formula	symmetry	case	functional	remark	result
orthorhombic WGe5C6	No. 21	-	AM05	-	average volume per atom 12 A^3/atom
MgHgIn2F10	P-1	-	r²SCAN	-	calculated Eg 3.2 eV
trigonal In6NP5	No. 156	-	PET-MAD-S 1.6 (machine-learned potential)	-	average volume per atom 24 A^3/atom
trigonal FeNaO6Cl	No. 149	-	PBE0	-	maximum spin magnetic moment on a single atom 1.808 μ_B
triclinic AgMo4	No. 2	-	HISS	-	average volume per atom 16 A^3/atom
monoclinic Ag2CuAu3	No. 12	uniaxially strained by +3% along [010]	HSE12s+SOC	-	average volume per atom 17 A^3/atom
ZnGa3	P-6m2	on the lattice of ZnAl3	PET-OMAD-S (machine-learned potential)	-	wavenumber of the lowest-lying optical phonon at the Brillouin zone centre (negative if imaginary) -39.35 cm^-1
MgCd3O4	P-4m2	-	PBEsol	-	average volume per atom 15 A^3/atom
HfZrSe2Te2	P-3m1	-1% biaxial strain in the (0001) plane	r2SCAN+rVV10	-	DOS within ~0.2 eV of EF 0.216 states/eV per atom
cubic HgMg3S4	No. 215	under 1 GPa pressure	GW (G0W0@PBE)	-	calculated direct gap Eg,dir 3.274 eV
rhombohedral Zn2BeMgTe4	No. 160	-2.4% biaxial strain parallel to (10-10), zero out-of-plane strain	HSE06	-	calculated direct gap Eg,dir 2.745 eV; strain energy 12.21 meV atom⁻¹; mean biaxial stress (tension positive) -3.018 GPa
GaAlN2	P3m1	at 6 GPa	PBEsol	-	average volume per atom 11 A^3/atom
tetragonal PtSr2H4	No. 139	biaxial ε∥ = +1%, (001) plane	HSE06	without LO-TO splitting	ω_max(Γ) 2055 cm^-1
tetragonal AlGa2P2N	No. 119	-	PET-OMAD-S (machine-learned potential)	-	average volume per atom 17 A^3/atom
rhombohedral CsSbSTe	No. 160	-	PBEsol	without LO-TO splitting	ω_max(Γ) 209 cm^-1
defect chalcopyrite Al2CdTe4	No. 82	-	r²SCAN	without LO-TO splitting	ω_max(Γ) 325 cm^-1